{"compound": "AgInP2Se6", "space_group": "P-31c", "system": "sheet, 4 layers", "method": "HSE06+D3", "ionization potential [eV]": 6.06}
{"compound": "CdTlF2Br", "space_group": "No. 99", "system": "free-standing 2D crystal, number of layers: 1", "method": "HSE12s", "remark": "doubtful", "ionization potential [eV]": 3.16}
{"compound": "Zn2SiO4", "space_group": "No. 121", "system": "(100) facet, 7.1 Å slab", "method": "r2SCAN", "ionization potential [eV]": 8.01}
{"compound": "TiRbSe2", "space_group": "No. 15", "system": "(001) facet, 11.0 Å slab", "method": "PBEsol", "ionization potential [eV]": 3.79}
{"compound": "Rb2PdCl3I", "space_group": "Amm2", "system": "(110) surface, 4.1 Å film", "method": "HSE06", "ionization potential [eV]": 6.45}
{"compound": "CaRbCl3", "space_group": "No. 140", "system": "(100) facet, 7.4 Å slab", "method": "r2SCAN", "ionization potential [eV]": 7.35}
{"compound": "Zn4O3S", "space_group": "No. 121", "system": "(100) facet, 11.9 Å slab", "method": "HSE06", "ionization potential [eV]": 5.05}
{"compound": "BeK2O2", "space_group": "No. 14", "system": "(010) facet, 11.5 Å slab", "method": "HSEsol", "ionization potential [eV]": 4.22}